r²SCAN+D3(BJ) predicts that As4S3Te3 (space group C2/m) has a d_avg (As site to first-shell neighbours) of 2.664 Å.